formula & space group & case & theory & remark & result \\
\hline
AlZn3 & R-3m, no. 166 & (0001) biaxial strain, ε = +3% & r2SCAN meta-GGA & doubtful: the k-mesh, or the interpolation on it, may be too coarse & energy difference ΔE with respect to the unstrained lattice 7.933 meV/atom; half-trace of the in-plane stress tensor (compression negative) 1.669 GPa \\
Ag5Co & P4/mmm, no. 123 & - & PBEsol+SOC & - & total magnetic moment per atom 0.29 Bohr magnetons per atom \\
MgRb2SiTe4 & I-42m, no. 121 & - & DFT (PBEsol) & - & enthalpy of formation -0.71 eV atom⁻¹ \\
CoCuPd8 & Cmmm, no. 65 & - & SOGGA & - & DOS within ~0.2 eV of EF 1.609 states/eV per atom; spin polarization ratio near the Fermi energy -42.82 %; largest atomic spin magnetic moment 2.138 μ_B \\